Computed values

| compound | space group | method | lowest optical phonon at the zone centre (negative if imaginary) [cm⁻¹] |
|---|---|---|---|
| Al₃SSe₂ | P3m1, trigonal | PET-OMat-S+D3(BJ) (machine-learned potential) | 18.09 |
| ordered Sr₀.₅Ca₁.₅ZnNAs | Pm, monoclinic | PET-OMat-S (machine-learned potential) | 68.43 |